We ran PBE0-D3(BJ) on gaseous [InCl2(NH2)]2 and found that its In-Cl bond distance, center to ligand is 2.320 Å, its In-N bond distance, center to ligand is 2.184 Å, its IAO charge on the central In is 1.04 e, its net atomic charge of the central indium atom by Bader partitioning is 1.67 e and its separation of the two central atoms is 3.238 Å.
When gaseous InCl2(PH3) (name: dichloro(phosphine)indium) is calculated with ωB97X-D3(BJ), the In–Cl interatomic distance (central atom to ligand) is 2.370 Å, the distance between In and P is 2.729 Å, the angle Cl-In-Cl is 114 deg, the narrowest Cl–In–P angle is 88 deg and the largest ∠Cl–In–P is 89 deg.
When the activated complex of the bimolecular gas-phase abstraction in which InCl3 and CH3 react to form InCl2 and CH3Cl (doublet reaction channel) is calculated with ωB97X-D3(BJ), the r_In–Cl (breaking bond) is 2.45 Å, the breaking-bond In-Cl MBO is 0.76, the d(C–Cl) of the forming bond is 2.15 Å and the Mayer bond order of the forming C-Cl bond is 0.43.
We ran ωB97X-D3(BJ) on gaseous InCl2(NMe3)⁻ (singlet, anion of: dichloro(trimethylamine)indium) and found that its In–Cl interatomic distance (central atom to ligand) is 2.600 Å, its distance between In and N is 2.749 Å, its angle Cl-In-Cl is 100 deg and its angle between the In–Cl and In–N bonds is 82 deg.
When gaseous InCl2(NMe2) (name: dichloro(dimethylamido)indium) is calculated with ωB97X-D3(BJ), the In–Cl interatomic distance (central atom to ligand) is 2.300 Å, the distance between In and N is 1.975 Å, the angle Cl-In-Cl is 119 deg, the narrowest Cl–In–N angle is 120 deg and the largest ∠Cl–In–N is 121 deg.
We ran PBE0-D3(BJ) on gaseous InCl3(PMe3) and found that its In-Cl bond distance, center to ligand is 2.349 Å, its In-P bond distance, center to ligand is 2.584 Å, its IAO charge on the central In is 0.80 e and its net atomic charge of the central indium atom by Bader partitioning is 1.54 e.
We ran ωB97X-D3(BJ) on a ligand-exchange intermediate for InCl3(g) + AlH3(g) → InHCl2(g) + AlH2Cl(g) (2S+1 = 1, both reactant-side and product-side bonds present) and found that its indium–chlorine distance for the bond that the reaction cleaves is 2.52 Å, its MBO of the In–Cl bond that breaks in the reaction is 0.45, its aluminum–hydrogen distance for the bond that the reaction cleaves is 1.79 Å, its MBO of the Al–H bond that breaks in the reaction is 0.43, its r_In–H (bond formed during the reaction) is 1.83 Å and its Mayer bond order of the In–H bond formed in the reaction is 0.50.
We ran PBE0-D3(BJ) on gaseous InCl3(NCMe) (NCMe: acetonitrile) and found that its In-Cl bond distance, center to ligand is 2.324 Å, its In-N bond distance, center to ligand is 2.289 Å, its IAO charge on the central In is 0.99 e and its net atomic charge of the central indium atom by Bader partitioning is 1.70 e.
We ran ωB97X-D3(BJ) on the gas-phase insertion reaction of SiCl2 with InCl3 giving In(SiCl3)Cl2 and found that its r(In···Cl) in the product (cleaved bond) is 3.72 Å, its Mayer bond order between the formerly bonded In and Cl atoms in the product is 0.04, its length of the newly formed In–Si bond in the product is 2.52 Å, its Mayer bond index for the In-Si bond formed in the product is 0.89, its length of the newly formed Si–Cl bond in the product is 2.03 Å and its Mayer bond index for the Si-Cl bond formed in the product is 1.21.
When the complex of In(C2H5)Cl2 with Al(C2H5)2Cl formed when InCl3 and Al(C2H5)3 exchange ligands in the gas phase (in the singlet electronic state) is calculated with ωB97X-D3(BJ), the indium–chlorine distance for the bond that the reaction cleaves is 2.52 Å, the MBO of the In–Cl bond that breaks in the reaction is 0.47, the aluminum–carbon distance for the bond that the reaction cleaves is 4.35 Å, the MBO of the Al–C bond that breaks in the reaction is 0.00, the r_In–C (bond formed during the reaction) is 2.13 Å and the Mayer bond order of the In–C bond formed in the reaction is 1.05.
When gaseous InCl2(OSiMe3)⁻ (doublet, anion of: dichloro(trimethylsiloxo)indium) is calculated with ωB97X-D3(BJ), the In–Cl interatomic distance (central atom to ligand) is 2.444 Å, the distance between In and O is 2.042 Å, the angle Cl-In-Cl is 108 deg, the narrowest Cl–In–O angle is 105 deg and the largest ∠Cl–In–O is 106 deg.
When gaseous InCl(NH2)2 (name: diamidochloroindium) is calculated with ωB97X-D3(BJ), the distance between In and Cl is 2.325 Å, the In–N interatomic distance (central atom to ligand) is 2.001 Å, the angle between the In–Cl and In–N bonds is 115 deg and the angle N-In-N is 129 deg.
We ran ωB97X-D3(BJ) on the reactant complex of the gas-phase ligand exchange InCl3 + SiH2Cl2 → InHCl2 + SiHCl3 (singlet) and found that its indium–chlorine distance for the bond that the reaction cleaves is 2.31 Å, its MBO of the In–Cl bond that breaks in the reaction is 0.99, its silicon–hydrogen distance for the bond that the reaction cleaves is 1.47 Å, its MBO of the Si–H bond that breaks in the reaction is 0.94, its r_In–H (bond formed during the reaction) is 3.23 Å and its Mayer bond order of the In–H bond formed in the reaction is 0.00.
When the gas-phase protolysis InF3 + HCl → InClF2 + HF is calculated with ωB97X-D3(BJ), the length of the new indium–chlorine bond in the first reaction product is 2.27 Å, the MBO(In–Cl) for the new bond in the first product is 1.09, the Hirshfeld partial charge on the In atom of the first product is 0.87 e, the interatomic distance R(H-F) of the newly created bond in the second product is 0.93 Å and the Mayer bond order (MBO) of the newly formed H–F bond in the second product is 0.97.
When gaseous [InCl2(NMe2)]2 is calculated with PBE0-D3(BJ), the In-Cl bond distance, center to ligand is 2.328 Å, the In-N bond distance, center to ligand is 2.196 Å, the IAO charge on the central In is 0.98 e, the net atomic charge of the central indium atom by Bader partitioning is 1.65 e and the separation of the two central atoms is 3.184 Å.
When gaseous InCl2(NHMe) is calculated with PBE0-D3(BJ), the In-Cl bond distance, center to ligand is 2.308 Å, the In-N bond distance, center to ligand is 1.987 Å, the IAO charge on the central In is 1.05 e and the net atomic charge of the central indium atom by Bader partitioning is 1.62 e.
When gaseous InCl2(NSi2H6)⁺ (doublet, cation of: dichloro(disilylamido)indium) is calculated with ωB97X-D3(BJ) (remark: the ion is at best metastable), the In–Cl interatomic distance (central atom to ligand) is 2.247 Å, the distance between In and N is 2.161 Å, the angle Cl-In-Cl is 143 deg and the angle between the In–Cl and In–N bonds is 109 deg.
We ran ωB97X-D3(BJ) on gaseous InCl(NMe3) (name: chloro(trimethylamine)indium) and found that its distance between In and Cl is 2.454 Å, its distance between In and N is 2.560 Å and its angle between the In–Cl and In–N bonds is 86 deg.
We ran ωB97X-D3(BJ) on the transition state for the gas-phase silylation reaction InCl3 + Si2H6 → In(SiH3)Cl2 + SiH3Cl (singlet PES) and found that its r_In–Cl (breaking bond) is 2.47 Å, its breaking-bond In-Cl MBO is 0.54, its breaking Si–Si bond length is 2.66 Å, its MBO(Si–Si) for the bond being broken is 0.54, its d(In–Si) of the forming bond is 2.66 Å and its Mayer bond order of the forming In-Si bond is 0.52.
We ran ωB97X-D3(BJ) on gaseous InCl2(StBu) (name: (tert-butanethiolato)dichloroindium) and found that its In–Cl interatomic distance (central atom to ligand) is 2.303 Å, its distance between In and S is 2.324 Å, its angle Cl-In-Cl is 113 deg, its narrowest Cl–In–S angle is 120 deg and its largest ∠Cl–In–S is 127 deg.
When the complex of In(SiH3)Cl2 with HCl resulting from gas-phase silyl group transfer between InCl3 and SiH4 (in the singlet electronic state) is calculated with ωB97X-D3(BJ), the indium–chlorine distance for the bond that the reaction cleaves is 2.84 Å, the MBO of the In–Cl bond that breaks in the reaction is 0.28, the hydrogen–silicon distance for the bond that the reaction cleaves is 4.56 Å, the MBO of the H–Si bond that breaks in the reaction is 0.00, the r_In–Si (bond formed during the reaction) is 2.52 Å and the Mayer bond order of the In–Si bond formed in the reaction is 0.95.
When gaseous InCl(OH)⁺ (singlet, cation of: chloro(hydroxo)indium) is calculated with ωB97X-D3(BJ), the distance between In and Cl is 2.192 Å, the distance between In and O is 1.886 Å and the angle between the In–Cl and In–O bonds is 174 deg.
We ran ωB97X-D3(BJ) on gaseous InCl2(NH2)⁺ (doublet, cation of: amidodichloroindium) and found that its In–Cl interatomic distance (central atom to ligand) is 2.231 Å, its distance between In and N is 2.255 Å, its angle Cl-In-Cl is 152 deg and its angle between the In–Cl and In–N bonds is 104 deg.
We ran PBE0-D3(BJ) on gaseous InCl2(Me-amd) (Me-amd: N,N'-dimethylacetamidinato) and found that its In-Cl bond distance, center to ligand is 2.327 Å, its smallest In-N interatomic distance, central atom to ligand is 2.163 Å, its longest center-to-ligand In-N distance is 2.167 Å, its IAO charge on the central In is 1.04 e and its net atomic charge of the central indium atom by Bader partitioning is 1.69 e.